Calculated properties

At the HSE03 level, a two-dimensional structure of SnBiSbTe4 [R3m, #160] (N = 2 layers) shows a calculated VBM–CBM gap of 0.61 eV.
At the DFT-PBEsol level, Ga2NP(1 0 0) surface [Pmn21, #31] (slab thickness = 5.2 Å) shows a calculated VBM–CBM gap of 1.52 eV.
At the DFT-PBE level, the (110) surface of Ta2MoCo [Fm-3m] (4.5 Å film) shows an electronic density of states near the Fermi level (within about 0.2 eV) of 1.318 states/eV per atom and a largest local magnetic moment (spin contribution) of 0.001 Bohr magnetons.
At the MACE-MPA-0 (machine-learned potential) level, P_C in Hf3CN2 [P-3m1, #164] (1-in-4 replacement) shows a substitutional energy of 1.26 eV.
According to DFT-PBEsol, RbKBaSr5 [Amm2, #38] has a calculated VBM–CBM gap of 0.00 eV.
According to r2SCAN+D3(BJ)-ATM, SnGeO4 [Pc, #7] has an enthalpy of formation of -1.60 eV/atom.
According to DFT-PBE, CoCu(11-20) surface [P-6m2, #187] (slab thickness = 7.5 Å) has a surface energy γ of 1.94 J/m^2.
According to PET-OMAD-S (machine-learned potential), In2AlP2As [P3m1, #156] has a G_Hill of 30.77 GPa, a Young's modulus E in the Hill approximation of 79.79 GPa, a C11 of 112.4 GPa, a C12 of 44.78 GPa, a C13 of 37.19 GPa and a C33 of 125.9 GPa.